Computed values

- aqueous cleavage of the Si-Ge bond of Si(OSiH3)2(GeH3)-GeH3 (a cluster model of SiGe under its native oxide) by HF, 3 further explicit waters, etchant at 1 mol/L, associative path: ωB97M-V/SMD//B3LYP-D4 (remark: this method missed its lab check) electronic energy ΔE of the product complex referenced to the free reactants -132.0 kJ/mol
- breaking of the Ti-O bond in a cluster model of TiO<sub>2</sub>, Ti(OH)<sub>2</sub>F-OTi(OH)<sub>3</sub>, on reaction with HCl in the aqueous phase, 3 further explicit waters, etchant at 1 mol/L, its parts already together, a path on which the metal first binds the new group: ωB97M-V/SMD//B3LYP-D4 (remark: this method missed its lab check; includes the metal's uptake of water; the metal may hold too few waters; forms with a further bridge, which can be much lower, were left out) electronic energy ΔE of the product complex referenced to the free reactants -69.9 kJ/mol
- Si–O scission in Si(OH)F<sub>2</sub>-OH(aq) by HF + H<sub>3</sub>O⁺, 3 further explicit waters, etchant at 1 mol/L, its parts already together, associative path: ωB97M-V/SMD//B3LYP-D4 (remark: this method missed its lab check) electronic energy ΔE of the product complex referenced to the free reactants -66.9 kJ/mol
- Si–N bond cleavage in Si(OH)<sub>3</sub>-NH<sub>2</sub> (silicon nitride cluster model) via acid hydrolysis with aqueous H<sub>3</sub>O⁺, 4 further explicit waters, etchant at 1 mol/L, associative path: ωB97M-V/SMD//B3LYP-D4 (remark: this method missed its lab check) electronic energy ΔE of the product complex referenced to the free reactants -150.0 kJ/mol
- aqueous-phase Si–Ge bond scission by OH⁻ in the Si(OSiH<sub>3</sub>)<sub>2</sub>(GeH<sub>3</sub>)-GeH<sub>3</sub> model cluster for SiGe under native oxide, 3 further explicit waters, etchant at 1 mol/L, associative path: ωB97M-V/SMD//B3LYP-D4 (remark: this method missed its lab check) electronic energy ΔE of the product complex referenced to the free reactants -177.2 kJ/mol
- the aqueous cleavage of the Ga-N bond of Ga(OH)2(H2O)-NHGa(OH)2(H2O) (a cluster model of GaN) by HF2⁻, 3 further explicit waters, etchant at 1 mol/L, a path on which the metal first binds the new group: ωB97M-V/SMD//B3LYP-D4 (remark: this method missed its lab check; includes the metal's uptake of water; the metal may hold too few waters; forms with a further bridge, which can be much lower, were left out) electronic energy ΔE of the product complex referenced to the free reactants -119.4 kJ/mol
- aqueous cleavage of the Si-H bond of SiH-H on an edge of a ten-atom cage cut from silicon and capped with H, as on a (100) face (a cluster model of silicon) by OH⁻, 3 further explicit waters, etchant at 1 mol/L, associative path: ωB97M-V/SMD//B3LYP-D4 (remark: this method missed its lab check) electronic energy ΔE of the product complex referenced to the free reactants -99.7 kJ/mol
- breaking of the In-As bond in a cluster model of InAs, In(OH)<sub>2</sub>(H<sub>2</sub>O)-AsH<sub>2</sub>, on reaction with HCl in the aqueous phase, 3 further explicit waters, etchant at 1 mol/L, its parts already together, a path on which the metal first binds the new group: ωB97M-V/SMD//B3LYP-D4 (remark: this method missed its lab check; includes the metal's uptake of water; the metal may hold too few waters) electronic energy ΔE of the product complex referenced to the free reactants -67.3 kJ/mol
- HF<sub>2</sub>⁻ attack on a Si(NH<sub>2</sub>)<sub>3</sub>-CH<sub>2</sub>SiH<sub>3</sub> cluster representing SiCN with Si–C bond rupture in aqueous medium, 3 further explicit waters, etchant at 1 mol/L, associative path: ωB97M-V/SMD//B3LYP-D4 (remark: this method missed its lab check) electronic energy ΔE of the product complex referenced to the free reactants -184.0 kJ/mol
- ethylenediamine-assisted hydrolysis of the Si–Si bond in the silicon cluster model SiH(SiH<sub>3</sub>)<sub>2</sub>-SiH<sub>3</sub> in aqueous solution, 3 further explicit waters, etchant at 1 mol/L, associative path: ωB97M-V/SMD//B3LYP-D4 (remark: this method missed its lab check) electronic energy ΔE of the product complex referenced to the free reactants -83.4 kJ/mol
- H2NCH2CH2NH2-assisted aqueous reaction Si(NH<sub>2</sub>)<sub>3</sub>-NHSiH<sub>3</sub> + H2O (Si–N cleavage, silicon nitride cluster model), 3 further explicit waters, etchant at 1 mol/L, associative path: ωB97M-V/SMD//B3LYP-D4 (remark: this method missed its lab check) electronic energy ΔE of the product complex referenced to the free reactants -69.9 kJ/mol
- the aqueous cleavage of the Si-Si bond of Si(OH)3-SiH3 (a cluster model of silicon) by F⁻, 4 further explicit waters, etchant at 1 mol/L, associative path: ωB97M-V/SMD//B3LYP-D4 (remark: this method missed its lab check) electronic energy ΔE of the product complex referenced to the free reactants -151.1 kJ/mol
- the aqueous cleavage of the In-O bond of In(OH)2(H2O)-OZn(OH)(H2O)2 (a cluster model of an oxide of In, Ga, Zn or Sn, such as IGZO or ITO) by HCl, 3 further explicit waters, etchant at 1 mol/L, its parts already together, a path on which the metal first binds the new group: ωB97M-V/SMD//B3LYP-D4 (remark: this method missed its lab check; includes the metal's uptake of water; the metal may hold too few waters; forms with a further bridge, which can be much lower, were left out) electronic energy ΔE of the product complex referenced to the free reactants -127.4 kJ/mol
- aqueous-phase scission of the tin–oxygen bond in Sn(OH)<sub>3</sub>-OSn(OH)<sub>3</sub> (a molecular model for SnO<sub>2</sub>) by the F⁻ ion, 1 further explicit water, etchant at 1 mol/L, a path on which the metal first binds the new group: ωB97M-V/SMD//B3LYP-D4 (remark: this method missed its lab check; includes the metal's uptake of water; the metal may hold too few waters; with so few waters the separated reactants lie too high, so the etchant seems too reactive; forms with a further bridge, which can be much lower, were left out) electronic energy ΔE of the product complex referenced to the free reactants -109.1 kJ/mol
- aqueous cleavage of the Si-H bond of Si-H at a corner of a ten-atom cage cut from silicon and capped with H, as on a (111) face (a cluster model of silicon) by F⁻, 3 further explicit waters, etchant at 1 mol/L, associative path: ωB97M-V/SMD//B3LYP-D4 (remark: this method missed its lab check) electronic energy ΔE of the product complex referenced to the free reactants -47.3 kJ/mol
- the aqueous cleavage of the Si-O bond of Si(NH2)3-OSiH3 (a cluster model of silicon oxynitride) by HF with H3O⁺, 3 further explicit waters, etchant at 1 mol/L, its parts already together, associative path: ωB97M-V/SMD//B3LYP-D4 (remark: this method missed its lab check) electronic energy ΔE of the product complex referenced to the free reactants -238.5 kJ/mol